Computed values

HSE06 predicts that GaLiCs2Cl6 (#164) has a theoretical energy gap of 4.9 eV. r2SCAN predicts that Hg2GeSiAs4 (#82) (-1% uniaxial strain along [001]) has a strain energy per atom of 0.388 meV atom⁻¹ and a σ_uniaxial (tensile > 0) of -0.497 GPa.